First-principles data

| compound | symmetry | case | method | result |
|---|---|---|---|---|
| La2PtCu | No. 38 | -2.4% biaxial strain in the (100) plane | r2SCAN | longest distance from Cu to its first shell of neighbours 3.127 Å; strain normal to the (100) plane 3.156 % |
| CuBiW2O8 | No. 1 | +0.5% biaxial strain in the (001) plane | PBEsol | longest distance from Cu to its first shell of neighbours 1.834 Å; strain normal to the (001) plane -0.608 % |